a near-interface oxygen interstitial in a-Al2O3/bixbyite-In2O3(001) (2.7 Å into the amorphous Al2O3 from interface 2, bonded to 1 Al + 1 In + 1 O at charge +2, bonded to 3 Al at charge -2) was studied in HISS (remark: one site in one model; a metastable level in HSE06; its depth differs with its charge; the same calculation in HSE06 missed its lab check), where its +1/0 transition level above the VBM of bixbyite In2O3 equals 1.50 eV.